Calculated properties

## TiW2 (P-3m1)
DFT-r2SCAN results
R at λ = 450 nm: 51 %
R at λ = 550 nm: 52 %
R at λ = 633 nm: 55 %
R at λ = 650 nm: 56 %

## AuI$_{2}$Rb (R$\bar{3}$m)
r2SCAN+rVV10 results
computed energy band gap: 3.4 eV

## Ba3NdRu2O9 (P63/mmc)
DFT-r2SCAN results
total magnetization excluding 4f moments: 0.00 μB per formula unit

## BaP$_{6}$Rh$_{12}$ (R$\bar{3}$m)
DFT-r2SCAN results
EFG tensor eigenvalue V$_{zz}$ for Ba: -2.61 ×10²¹ V/m²
EFG asymmetry (Ba): 0.00
magnitude of the Ba quadrupole coupling constant: 14.9 MHz
highest nuclear quadrupole resonance frequency of barium: 7.44 MHz
EFG tensor eigenvalue V$_{zz}$ for P: 3.60 ×10²¹ V/m²
EFG asymmetry (P): 0.09